DFT results

gaseous CH3N(CH3)CHO, 10 Pa in 100 Pa of N2
functional: unimolecular rate theory on r2SCAN-D4//PBE0-D3(BJ)
remark: the same calculation in ωB97M-V missed its lab check on main-group rates; faster routes may be missing
log10 of the total unimolecular decomposition rate constant in s⁻¹ at 100 °C, one-step channels: -31.8
log10 of the total unimolecular decomposition rate constant in s⁻¹ at 200 °C, one-step channels: -22.1
log10 of the total unimolecular decomposition rate constant in s⁻¹ at 300 °C, one-step channels: -15.7
log10 of the total unimolecular decomposition rate constant in s⁻¹ at 400 °C, one-step channels: -11.1
T_dec (total one-step unimolecular decomposition rate = 0.01 s⁻¹): 725 °C

CH3CH2C(O)CHCCHC* + O* -> CH3CH2C(O)CHCCC* + OH* on Ir (211)
functional: RPBE//rev-vdW-DF2
activation barrier with respect to the separately adsorbed reactants: 1.98 eV